DFT results

Calculations on a substitutional platinum impurity at the barium site in tetragonal perovskite TiBaO₃ with r2SCAN (remark: the perfect host is probably unstable at 0 K) yield a nearest-neighbour Pt–O distance, charge state 0 of 2.03 Å and a Pt displacement from the ideal lattice site, charge state 0 of 1.57 Å.